Simulation summary

| Formula | Space group | System | Theory | Remark | γ<sub>surf</sub> [J/m^2] |
|---|---|---|---|---|---|
| TiTa<sub>4</sub>W<sub>5</sub>(101) surface | P4/mmm | 9.4 Å thick layer | vdW-DF-cx | doubtful: it includes the strain energy of another functional's geometry | 3.81 |
| ordered Hf<sub>0.5</sub>Zr<sub>0.5</sub>N(11-20) surface | P6<sub>3</sub>/mmc | 6.3 Å thick layer | r²SCAN | - | 2.67 |
| Sc<sub>2</sub>MoMn(110) surface | P4mm | 4.3 Å thick layer | PBEsol | - | 1.71 |
| NaTaN<sub>2</sub>(110) surface | I-42d | 11.3 Å thick layer | PBEsol | - | 1.95 |
| Mg<sub>2</sub>YAu(001) surface | Cmcm | 12.0 Å thick layer | r2SCAN+SOC | doubtful: it includes the strain energy of another functional's geometry | 1.04 |
| Cu<sub>2</sub>InSn(100) surface | Pmmn | 6.1 Å thick layer | LDA | doubtful: it includes the strain energy of another functional's geometry | 1.27 |
| YZr<sub>3</sub>(0001) surface | P6<sub>3</sub>/mmc | 10.4 Å thick layer | r²SCAN | - | 1.50 |
| Ir | P63/mmc | (0001) surface, 15.5 Å film | optPBE-vdW | doubtful: it includes the strain energy of another functional's geometry | 2.43 |
| AgCu<sub>2</sub>Zn<sub>3</sub>(110) surface | P4/mmm | 6.0 Å thick layer | PBEsol | - | 1.34 |
| Rb<sub>2</sub>Cu<sub>2</sub>ZrS<sub>4</sub>(010) surface | C2/m | 5.7 Å thick layer | r2SCAN+rVV10 | - | 0.72 |
| NiCu<sub>2</sub>Al(100) surface | I-4m2 | 5.4 Å thick layer | MACE-MPA-0 (machine-learned potential) | - | 1.65 |
| Ca3Mg4Y2 | P-3m1 | (0001) surface, 10.2 Å film | MS-B86bl | doubtful: it includes the strain energy of another functional's geometry | 0.47 |